Calculated properties

Q: What does TM give for neutral antisite zirconium on the tin sublattice (Zr_Sn) in hexagonal Zr6CoSn2 [P-62m] (relative to the pure elements, supercell of 27 atoms) (remark: doubtful: it includes the strain energy of another functional's geometry)?
A: The formation energy is 2.13 eV.

Q: What does vdW-DF-cx give for a neutral nitrogen interstitial (N_i) in tetragonal ZrTiSi [P4/nmm] (relative to the pure elements, supercell of 24 atoms) (remark: doubtful: it includes the strain energy of another functional's geometry)?
A: The formation energy is -3.22 eV.

Task: estimate the r2SCAN result for a neutral fluorine vacancy (V_F) in rhombohedral TlGaF6 [R-3] (relative to the pure elements, supercell of 32 atoms).
Answer: formation energy 3.48 eV

Task: estimate the r2SCAN result for a neutral Ru vacancy in Nb2RuIr9 [P4/mmm] (48-atom cell, from the pure elements) (remark: doubtful).
Answer: formation energy 1.06 eV

Task: estimate the r2SCAN+SOC result for a neutral silicon vacancy (V_Si) in trigonal SrMgPt2Si2 [P-3m1] (relative to the pure elements, supercell of 54 atoms) (remark: doubtful: it includes the strain energy of another functional's geometry).
Answer: formation energy 1.56 eV

Q: What does r2SCAN give for a neutral chromium vacancy (V_Cr) in cubic Cr2Ir [Fd-3m] (24-site supercell, μ_Ir at the Ir-rich limit)?
A: The formation energy is 0.96 eV.

Q: What does r2SCAN give for a neutral lanthanum vacancy (V_La) in orthorhombic LaGe5 [Immm] (24-site supercell, μ_Ge at the Ge-rich limit)?
A: The formation energy is 2.94 eV.

Q: What does mBEEF give for a neutral niobium vacancy (V_Nb) in trigonal NbWTe4 [P-3m1] (relative to the pure elements, supercell of 48 atoms) (remark: doubtful: it includes the strain energy of another functional's geometry)?
A: The formation energy is 2.60 eV.

Q: What does MACE-MPA-0 (machine-learned potential) give for a neutral sulfur vacancy (V_S) (site 1 of 3) in monoclinic Ge8S3Se4Te [Cm] (relative to the pure elements, supercell of 48 atoms)?
A: The formation energy is 1.38 eV.

Q: What does r2SCAN-L give for a neutral carbon interstitial (C_i) in trigonal K3HfTa2O9 [P-3m1] (relative to the pure elements, supercell of 45 atoms) (remark: doubtful: it includes the strain energy of another functional's geometry)?
A: The formation energy is 0.68 eV.

Q: What does MACE-MPA-0 (machine-learned potential) give for neutral antisite aluminum on the gallium sublattice (Al_Ga) (4-fold site) in tetragonal Ca2ZnGa3Al4 [P-4m2] (relative to the pure elements, supercell of 30 atoms)?
A: The formation energy is 0.19 eV.

Task: estimate the PET-OMAD-S (machine-learned potential) result for a neutral selenium vacancy (V_Se) (site 1 of 4) in monoclinic Zn2SSe [Cm] (relative to the pure elements, supercell of 32 atoms).
Answer: formation energy 3.18 eV

Q: What does r2SCAN+D3(BJ) give for a neutral zirconium vacancy (V_Zr) (site 1 of 2) in monoclinic zirconium disulphide [C2/m] (36-site supercell, μ_S at the S-rich limit)?
A: The formation energy is 3.22 eV.

Q: What does HSE06 give for neutral antisite copper on the platinum sublattice (Cu_Pt) in orthorhombic Rh2PtCuAl8 [C222] (relative to the pure elements, supercell of 48 atoms) (remark: doubtful: it includes the strain energy of another functional's geometry)?
A: The formation energy is 1.89 eV.

Task: estimate the HSE06 result for a neutral silver vacancy (V_Ag) (site 3 of 3) in orthorhombic Au4Ag3Bi [Pmma] (relative to the pure elements, supercell of 32 atoms) (remark: doubtful: it includes the strain energy of another functional's geometry).
Answer: formation energy 0.47 eV

Q: What does HSE06 give for a neutral Zn-on-Hf antisite in Hf2CuZn6 [P-3m1] (27-atom cell, from the pure elements) (remark: doubtful: it includes the strain energy of another functional's geometry)?
A: The formation energy is 1.01 eV.

Q: What does LDA give for a neutral lead vacancy (V_Pb) in trigonal Pb2CdSe2Te [P-3m1] (relative to the pure elements, supercell of 24 atoms) (remark: doubtful: it includes the strain energy of another functional's geometry)?
A: The formation energy is 2.21 eV.

Task: estimate the r2SCAN result for a neutral hafnium vacancy (V_Hf) in hexagonal HfZrSbAs [P-6m2] (relative to the pure elements, supercell of 32 atoms).
Answer: formation energy 2.20 eV

Task: estimate the BEEF-vdW result for a neutral tin vacancy (V_Sn) (next to 6 Te) in trigonal Sn2AsTe [P-3m1] (relative to the pure elements, supercell of 36 atoms) (remark: doubtful: it includes the strain energy of another functional's geometry).
Answer: formation energy 0.17 eV

Task: estimate the PBEsol result for a neutral Hf vacancy in Hf6N2O [P-31m] (27-atom cell, from the pure elements).
Answer: formation energy 3.61 eV

Q: What does PET-OMat-S (machine-learned potential) give for neutral antisite chromium on the hafnium sublattice (Cr_Hf) in tetragonal HfCrAl6 [P4/mmm] (relative to the pure elements, supercell of 32 atoms)?
A: The formation energy is 1.11 eV.

Q: What does PBEsol give for a neutral selenium vacancy (V_Se) (next to 3 Cd and 1 Hg) in monoclinic Cd3HgSe2Te2 [Pm] (relative to the pure elements, supercell of 32 atoms)?
A: The formation energy is 2.05 eV.

Q: What does r2SCAN give for a neutral Ir vacancy (site 1 of 2) in Ir2Ni [Pnma] (24-atom cell, Ir-rich)?
A: The formation energy is 1.53 eV.

Task: estimate the HSE06 result for a neutral In-on-Sn antisite in Mg9InSn2 [P4/mmm] (24-atom cell, from the pure elements) (remark: doubtful: it includes the strain energy of another functional's geometry).
Answer: formation energy 0.22 eV